DFT results

Calculations on Mn incorporated on the B sublattice (MnB) in BN (F4̄3m) (charge +2, spin 1, about Td symmetry, nucleus: B with 4 N at 1.55 to 1.56 Å, 5.13 Å from the atom with the most spin, mean of 12 alike) with PBEsol on HSE06 geometries yield a ¹¹B Fermi contact term A_iso of 0.33 MHz, an A_dip(¹¹B) (A∥ = A_iso + 2A_dip) of 0.17 MHz, a nuclear quadrupole coupling constant of ¹¹B of 0.18 MHz and a N↑ − N↓ in the atom's Voronoi cell of 0.001 electrons.